- In₂LaCsI₆ [No. 146], +0.8% biaxial strain in the (0001) plane: DFT-r2SCAN volume 51.8 Å³ per atom
- In₃PAsSb [No. 8]: SevenNet-0 (machine-learned potential) volume 30.7 Å³ per atom
- Te₄As₃PI₄ [No. 156]: r2SCAN+D3(BJ) volume 31.4 Å³ per atom
- Tl₃PS₃ [No. 160]: MS0 volume 27.2 Å³ per atom
- Hg₃Pt₂Sr [No. 191]: mBEEF volume 22.4 Å³ per atom
- AuTi₆As₂ [No. 189]: DFT (LDA) volume 15.8 Å³ per atom
- Si₅C₃Ge₂ [No. 119], -1.6% biaxial strain in the (001) plane: GFN1-xTB (tight binding) volume 14.9 Å³ per atom
- ordered Mg₀.₅Zn₀.₅S₀.₂₅Se₀.₇₅ [No. 156], +1% uniaxial strain along [11-20]: DFT-r2SCAN volume 23.7 Å³ per atom
- ordered Mo₀.₂₅W₀.₇₅O₃ [No. 6]: PET-MAD-S 1.6 (machine-learned potential) volume 14.0 Å³ per atom
- ZrLiNO [No. 187]: MACE-MPA-0 (machine-learned potential) volume 12.5 Å³ per atom
- Bi₂CeCu₃ [No. 164]: DFT-HSE06 volume 21.6 Å³ per atom
- InSc₂N₃ [No. 139], +2.25% biaxial strain in the (001) plane: DFT-r2SCAN volume 12.2 Å³ per atom